Simulation summary

Within r2SCAN+rVV10 with HSE06 band edges, a GaAs (110) [F-43m]/Ge (110) [Fd-3m] heterostructure (remark: this method missed its lab check) is found to have a conduction offset (film less substrate) of 0.06 eV. In experiments on the interface of Ge with GaAs, the conduction band offset is 0.268 eV (GaAs's edge is the higher, 300 K).

a CuGaSe2 (110) [I-42d]/AlAs (110) [F-43m] heterostructure was studied in r2SCAN+rVV10 with dielectric-dependent hybrid r2SCAN band edges (remark: this method missed its lab check), where its conduction offset (film less substrate) equals -0.53 eV.

Within r2SCAN+rVV10, a CdSe (100) [F-43m]/GaSb (100) [F-43m] heterostructure, coincidence cell 2 (remark: this method missed its lab check) is found to have a conduction offset (film less substrate) of -0.47 eV.

Within r2SCAN+rVV10 with dielectric-dependent hybrid r2SCAN band edges, a GaSb (100) [F-43m]/InAs (100) [F-43m] heterostructure, coincidence cell 3 (remark: this method missed its lab check) is found to have a conduction offset (film less substrate) of 0.86 eV. Measurements on the interface of InAs with GaSb find a conduction band offset of 0.88 eV (GaSb's edge is the higher, 300 K).

an AlP (100) [F-43m]/GaP (100) [F-43m] heterostructure, coincidence cell 2 was studied in r2SCAN+rVV10 with dielectric-dependent hybrid r2SCAN band edges (remark: this method missed its lab check), where its conduction offset (film less substrate) equals -0.47 eV.

Within r2SCAN+rVV10 with HSE06 band edges, an InSb (110) [F-43m]/CdTe (110) [F-43m] heterostructure (remark: this method missed its lab check) is found to have a conduction offset (film less substrate) of -0.47 eV.

an AlAs (110) [F-43m]/CdS (110) [F-43m] heterostructure was studied in r2SCAN+rVV10 with HSE06 band edges (remark: this method missed its lab check), where its conduction offset (film less substrate) equals 0.79 eV.

Within r2SCAN+rVV10 with HSE06 band edges, an InP (100) [F-43m]/CdSe (100) [F-43m] heterostructure, coincidence cell 4 (remark: this method missed its lab check) is found to have a conduction offset (film less substrate) of 0.06 eV.

Within HSE06 hybrid DFT, a ZnTe (110) [F-43m]/CuGaTe2 (110) [I-42d] heterostructure (remark: this method missed its lab check) is found to have a conduction offset (film less substrate) of 0.40 eV.

Within r2SCAN+rVV10 with HSE06 band edges, a ZnSe (100) [F-43m]/AlAs (100) [F-43m] heterostructure, coincidence cell 2 (remark: this method missed its lab check) is found to have a conduction offset (film less substrate) of 0.25 eV.

a Si (110) [Fd-3m]/GaAs (110) [F-43m] heterostructure was studied in r2SCAN+rVV10 with dielectric-dependent hybrid r2SCAN band edges (remark: this method missed its lab check), where its conduction offset (film less substrate) equals -0.45 eV. In experiments on the interface of Si with GaAs, the conduction band offset is 0.19 eV (in size, (110) face, amorphous Si on GaAs(110), photoemission).

Within r2SCAN+rVV10, I-42d CuAlS2(110) on I-42d CuGaS2(110) (remark: this method missed its lab check) is found to have a conduction offset (film less substrate) of 0.76 eV.

a GaP (110) [F-43m]/CuGaSe2 (110) [I-42d] heterostructure was studied in HSE06 hybrid DFT (remark: this method missed its lab check), where its conduction offset (film less substrate) equals 0.61 eV.

Within r2SCAN+rVV10 with dielectric-dependent hybrid r2SCAN band edges, F-43m InP(110) on F-43m GaAs(110) (remark: this method missed its lab check) is found to have a conduction offset (film less substrate) of -0.17 eV. When the interface of InP with GaAs is measured, the conduction band offset is 0.43 eV (in size).

F-43m BeTe(100) on F-43m AlAs(100), fit 2 was studied in r2SCAN+rVV10 (remark: this method missed its lab check), where its conduction offset (film less substrate) equals 1.09 eV.

I-42d CuAlTe2(110) on F-43m CdS(110) was studied in r2SCAN+rVV10 (remark: this method missed its lab check), where its conduction offset (film less substrate) equals 1.69 eV.